{"compound": "BaSr3Ir", "space_group": "P21", "method": "r2SCAN+rVV10", "DOS(EF) [per eV per atom]": 0.61}